## CdI2-type vanadous chloride (space group #164)
rVV10 results
remark: not the ground state
density: 3.113 g/cm³
mean distance to the nearest neighbour: 2.505 Å
lattice constant a: 3.663 Å
lattice constant c: 5.594 Å
mean distance from the V site to its 6 nearest neighbours: 2.505 Å
experiment: density = 3.09 g/cm³ (hexagonal), a = 3.601, c = 5.835 Å (CdI2 type)